## CdHg2S2Se (Cmc21)
DFT-PBEsol results
lowest optical phonon frequency at Γ (imaginary shown as negative): 25.22 cm-1

## HfTi2AlN (Cmcm)
SevenNet-l3i5 (machine-learned potential) results
lowest optical phonon frequency at Γ (imaginary shown as negative): 73.70 cm-1

## La1 N2 O1 Ta1 (No. 57)
SevenNet-l3i5 (machine-learned potential) results
lowest optical phonon frequency at Γ (imaginary shown as negative): -56.53 cm-1

## Mo2 Si6 W1 (No. 69)
SevenNet-0 (machine-learned potential) results
lowest optical phonon frequency at Γ (imaginary shown as negative): 87.13 cm-1

## Mg3Pd4Al2 (P-3m1)
DFT-PBEsol results
lowest optical phonon frequency at Γ (imaginary shown as negative): 76.29 cm-1

## Au1 Cu3 (No. 47)
EAM (force field) results
lowest optical phonon frequency at Γ (imaginary shown as negative): 92.54 cm-1

## Fe1 Ni8 Pt2 (No. 12)
DFT-PBEsol results
lowest optical phonon frequency at Γ (imaginary shown as negative): 112.3 cm-1

## Al3 Sc2 Zn1 (No. 194)
DFT-PBEsol results
lowest optical phonon frequency at Γ (imaginary shown as negative): 102.7 cm-1

## Sc2Pt4AlGe (Amm2)
MACE-MPA-0 (machine-learned potential) results
lowest optical phonon frequency at Γ (imaginary shown as negative): 64.62 cm-1

## HfTi5Ga6 (Immm)
SevenNet-0 (machine-learned potential) results
lowest optical phonon frequency at Γ (imaginary shown as negative): 82.65 cm-1

## Co5 Cu1 Ga4 (No. 123)
DFT-PBEsol results
lowest optical phonon frequency at Γ (imaginary shown as negative): 82.95 cm-1

## MoRh3Zn2 (P4/mmm)
DFT-PBEsol results
lowest optical phonon frequency at Γ (imaginary shown as negative): 102.6 cm-1

## Al2 Se5 (No. 12)
PET-OMAD-S+D3(BJ) (machine-learned potential) results
lowest optical phonon frequency at Γ (imaginary shown as negative): 50.36 cm-1

## W5Ag3 (Immm)
PET-OMat-S (machine-learned potential) results
lowest optical phonon frequency at Γ (imaginary shown as negative): 47.38 cm-1

## FeCo3Pd2 (P-3m1)
EAM (force field) results
lowest optical phonon frequency at Γ (imaginary shown as negative): 55.06 cm-1

## C2 Hf4 N3 Nb1 (No. 8)
PET-MAD-S 1.6 (machine-learned potential) results
lowest optical phonon frequency at Γ (imaginary shown as negative): 120.2 cm-1

## N5 Zr4 (No. 12)
PET-MAD-S 1.6 (machine-learned potential) results
lowest optical phonon frequency at Γ (imaginary shown as negative): 121.4 cm-1

## Ge1 Ni3 Si2 Ti3 (No. 189)
DFT-PBEsol results
lowest optical phonon frequency at Γ (imaginary shown as negative): 126.3 cm-1

## I2 S2 Zr1 (No. 2)
rVV10 results
lowest optical phonon frequency at Γ (imaginary shown as negative): 51.85 cm-1

## Co5Ag3 (Imm2)
DFT-PBEsol results
lowest optical phonon frequency at Γ (imaginary shown as negative): 48.83 cm-1

## Hf4 Mo1 Pd3 (No. 123)
PET-OMAD-S (machine-learned potential) results
lowest optical phonon frequency at Γ (imaginary shown as negative): 48.87 cm-1

## Ir1 Ti1 V2 (No. 216)
PET-OMat-S (machine-learned potential) results
lowest optical phonon frequency at Γ (imaginary shown as negative): 206.2 cm-1

## La2SbTe3 (P4/nmm)
MACE-MPA-0 (machine-learned potential) results
lowest optical phonon frequency at Γ (imaginary shown as negative): -71.45 cm-1

## Au1 Ba2 (No. 140)
PET-MAD-S 1.6 (machine-learned potential) results
lowest optical phonon frequency at Γ (imaginary shown as negative): 38.33 cm-1